* aluminium nitride, B substitutional on Al adjacent to a native N interstitial, charge +2, spin 1/2, about Cs symmetry, nucleus: Al with 4 N at 1.85 to 1.94 Å, 2.74 Å from the atom with the most spin, mean of 2 alike: HSE06 (remark: the isotropic part lacks core polarization) isotropic ²⁷Al hyperfine coupling a 40.2 MHz, axial ²⁷Al hyperfine coupling b (A∥ = a + 2b) 4.04 MHz